formula & system & functional & remark & result \\
\hline
gaseous SiCl3 & name: silicon trichloride & PBE0-D3(BJ)//ωB97X-D3(BJ) & - & adiabatic ionization energy 7.95 eV \\
gaseous OF2 & name: oxygen difluoride & r²SCAN-D4//ωB97X-D3(BJ) & - & adiabatic ionization energy 12.64 eV \\
gaseous MoSF4 & name: tetrafluorosulfidomolybdenum & B2GP-PLYP-D3(BJ)//ωB97X-D3(BJ) & not checked against measurements; spin-contaminated & adiabatic ionization energy (the cation is rearranged) 11.54 eV \\
gaseous CI3 & name: triiodomethyl radical & ωB97M-V//ωB97X-D3(BJ) & - & adiabatic ionization energy 7.53 eV \\
gaseous RuF(CO)2 & name: dicarbonylfluororuthenium & B2GP-PLYP-D3(BJ)//ωB97X-D3(BJ) & not checked against measurements; a ground state's spin is unsure & adiabatic ionization energy 9.38 eV \\
gaseous IrOF & name: fluorooxoiridium & B2GP-PLYP-D3(BJ)//ωB97X-D3(BJ) & not checked against measurements; spin-contaminated & adiabatic ionization energy 10.81 eV \\
gaseous SbH(NCO) & name: hydrido(isocyanato)antimony & ωB97M-V//ωB97X-D3(BJ) & not checked against measurements & adiabatic ionization energy 8.27 eV \\
gaseous ZrCl3I & name: trichloroiodozirconium & PBE0-D3(BJ)//ωB97X-D3(BJ) & not checked against measurements & adiabatic ionization energy 9.78 eV; adiabatic electron affinity 1.73 eV \\
gaseous NiCl(NH3) & name: amminechloronickel & ωB97M-V//ωB97X-D3(BJ) & not checked against measurements; an electronic state is unsure & adiabatic ionization energy 7.89 eV \\
gaseous c-C5F10 & name: decafluorocyclopentane & ωB97M-V//ωB97X-D3(BJ) & - & adiabatic ionization energy 11.72 eV; adiabatic electron affinity 0.71 eV \\
gaseous SF4 & name: sulfur tetrafluoride & r²SCAN-D4//ωB97X-D3(BJ) & - & adiabatic ionization energy 11.44 eV \\
gaseous Me2CO & name: acetone & r²SCAN-D4//ωB97X-D3(BJ) & - & adiabatic ionization energy 9.30 eV \\
gaseous Mo(iPrCp)2H & name: hydridobis(isopropylcyclopentadienyl)molybdenum & ωB97M-V//ωB97X-D3(BJ) & not checked against measurements; a ground state's spin is unsure & adiabatic ionization energy (the cation is rearranged) 5.80 eV \\
gaseous NiBr(NH2) & name: amidobromonickel & ωB97M-V//ωB97X-D3(BJ) & not checked against measurements; a ground state's spin is unsure; spin-contaminated & adiabatic ionization energy 9.39 eV \\
gaseous FeCp(SiH3)(CO) & name: carbonyl(cyclopentadienyl)(silyl)iron & PBE0-D3(BJ)//ωB97X-D3(BJ) & not checked against measurements; a ground state's spin is unsure & adiabatic ionization energy (the cation is rearranged) 6.92 eV \\
gaseous CH3CHP(O)(OH)2 & - & ωB97M-V//ωB97X-D3(BJ) & not checked against measurements & adiabatic ionization energy (the cation is rearranged) 6.30 eV \\
gaseous AlCl2(PMe3) & name: dichloro(trimethylphosphine)aluminium & ωB97M-V//ωB97X-D3(BJ) & not checked against measurements & adiabatic ionization energy 5.53 eV \\
gaseous CoCl(OMe2) & name: chloro(dimethyl ether)cobalt & ωB97M-V//ωB97X-D3(BJ) & not checked against measurements & adiabatic ionization energy 7.20 eV \\
gaseous GaMe2(NMe2) & name: (dimethylamido)dimethylgallium & ωB97M-V//ωB97X-D3(BJ) & not checked against measurements & adiabatic ionization energy 7.42 eV \\
gaseous PH2Br & name: bromophosphine & B2GP-PLYP-D3(BJ)//ωB97X-D3(BJ) & not checked against measurements & adiabatic ionization energy 9.42 eV; adiabatic electron affinity 0.94 eV; anion vertical detachment energy 2.43 eV \\
gaseous WCl5(OEt) & name: pentachloro(ethoxo)tungsten & ωB97M-V//ωB97X-D3(BJ) & not checked against measurements; the ion is at best metastable & adiabatic ionization energy 9.66 eV \\
gaseous PFCl2 & name: dichlorofluorophosphine & r²SCAN-D4//ωB97X-D3(BJ) & not checked against measurements & adiabatic ionization energy 9.88 eV; adiabatic electron affinity 1.28 eV; anion vertical detachment energy 3.48 eV \\
gaseous V(O)H3 & name: trihydridooxovanadium & B2GP-PLYP-D3(BJ)//ωB97X-D3(BJ) & not checked against measurements; lacks the spin-orbit correction & adiabatic ionization energy (the cation is rearranged) 7.94 eV \\
gaseous CoH2F & name: fluorodihydridocobalt & r²SCAN-D4//ωB97X-D3(BJ) & not checked against measurements; a ground state's spin is unsure; a species has a lower, rearranged form & adiabatic ionization energy (the cation is rearranged) 7.49 eV; vertical electron affinity 1.41 eV \\
gaseous GaHF2 & name: difluorohydridogallium & ωB97M-V//ωB97X-D3(BJ) & not checked against measurements & adiabatic ionization energy (the cation is rearranged) 10.08 eV; adiabatic electron affinity 0.97 eV; anion vertical detachment energy 2.14 eV \\
gaseous NHtBu & name: tert-butylaminyl radical & ωB97M-V//ωB97X-D3(BJ) & not checked against measurements & adiabatic ionization energy (the cation is rearranged) 4.91 eV; vertical electron affinity 0.58 eV; anion vertical detachment energy 0.81 eV \\
gaseous iPrOH & name: isopropanol & r²SCAN-D4//ωB97X-D3(BJ) & - & adiabatic ionization energy 9.56 eV \\
gaseous Ir(NH2)2 & name: diamidoiridium & r²SCAN-D4//ωB97X-D3(BJ) & not checked against measurements; a ground state's spin is unsure & adiabatic ionization energy 7.87 eV \\
gaseous CF2Cl & name: chlorodifluoromethyl radical & r²SCAN-D4//ωB97X-D3(BJ) & - & adiabatic ionization energy 8.56 eV \\
gaseous CH3CH2CH2CH & - & ωB97M-V//ωB97X-D3(BJ) & not checked against measurements; a ground state's spin is unsure & adiabatic ionization energy (the cation is rearranged) 6.10 eV \\
gaseous Ru(NMe2) & name: (dimethylamido)ruthenium & CCSD(T)//ωB97X-D3(BJ) & not checked against measurements; a ground state's spin is unsure & adiabatic ionization energy 6.76 eV \\
gaseous SeH(NEtMe) & name: (ethylmethylamido)hydridoselenium & r²SCAN-D4//ωB97X-D3(BJ) & not checked against measurements; the ion is at best metastable & adiabatic ionization energy 7.36 eV \\